ordered W0.25Mo0.75Se0.75Te1.25 (P1), bromine substituting for tellurium (site 2 of 5), 1 out of 10 by DFT-r2SCAN (remark: doubtful: it includes the strain energy of another functional's geometry) => substitution energy 0.5 eV
Ga5AlP4Sb2 (Pmm2), selenium substituting for antimony, 1 out of 8 by DFT-HSE06 => calculated widest gap in the density of states around E_F 0.966 eV, calculated ε(lowest unoccupied) − ε(highest occupied) 0.000 eV